First-principles data

r²SCAN predicts that CuNbN2 (R-3m) has a bulk modulus of 211 GPa. r²SCAN predicts that HfCrRb2O4 (P2/m) has a density of 6.20 g/cm³, an energy above competing phases of 139 meV/atom and a cohesive energy of 5.23 eV/atom.